Simulation summary

[DFT-HSE06] 4H-SiC (space group P63mc), Y on Si's site, on the 2a site with 4 C neighbours at a mean 1.88 Å (remark: the host's gap may be too narrow; not checked against measurements): transition level above valence band (+1/0) = 0.17 eV, transition level below conduction band (+1/0) = 2.96 eV, transition level above valence band (0/-1) = 0.79 eV, transition level below conduction band (0/-1) = 2.34 eV